Computed values

Within DFT (r2SCAN), Sb in the Σ5 (001) twist grain boundary of BCC Mo (1 solute atom per 0.99 nm²) (remark: only its sign was checked against measurements) is found to have a Rice-Wang change in cleavage work per impurity atom (negative when embrittling), impurity left in place on cleavage of -2.27 eV and a segregation-induced change in ideal work of fracture per unit area, solute staying at its as-cleaved site of -0.37 J m⁻².